First-principles data

[PBE] InGaO3 (Pna21): mixing enthalpy with respect to Pbcn In2O3 and Pbcn Ga2O3 = 3.932 meV atom⁻¹